Within DFT (LDA), PtSBr2 (P21/m) (remark: doubtful: it includes the strain energy of another functional's geometry) is found to have a ΔH_f of -0.5 eV per atom. Within rMS-RPBEl, Ca3SbIBr2 (P4/mmm) is found to have a ΔH_f of -1.6 eV per atom. Sc6As2PS3 (C2/m) was studied in r2SCAN-L, where its ΔH_f equals -1.8 eV per atom. Cd3ZnTe4 (Pmm2) was studied in hybrid DFT (HSE06), where its ΔH_f equals -0.6 eV per atom. SrHfPtAs2 (I-4m2) was studied in DFT-PBEsol, where its ΔH_f equals -1.0 eV per atom. Within DFT (r2SCAN), SbGa3N2As2 (P3m1) is found to have a ΔH_f of -0.1 eV per atom. HgCd2Sn2Te5 (Imm2) was studied in hybrid DFT (HSE06), where its ΔH_f equals -0.3 eV per atom. In5GaP4Bi2 (P3m1) was studied in DFT (r2SCAN), where its ΔH_f equals -0.2 eV per atom. NaAuSnSe2 (P2/c) was studied in MACE-MPA-0 (machine-learned potential), where its ΔH_f equals -0.5 eV per atom. H2InBr5 (P1) was studied in HSE06+D3(BJ), where its ΔH_f equals -0.7 eV per atom. CaZnAl6 (P4/mmm) was studied in MACE-MPA-0 (machine-learned potential), where its ΔH_f equals -0.1 eV per atom. Ga6P5Sb (P3m1) was studied in TPSS, where its ΔH_f equals -0.3 eV per atom.